- Heusler MnCo2Si (Fm-3m), neutral Co vacancy, supercell of 32 atoms: DFT (LDA) mean outward relaxation of the nearest neighbours around the defect -0.093 Å, maximum host-atom displacement 0.143 Å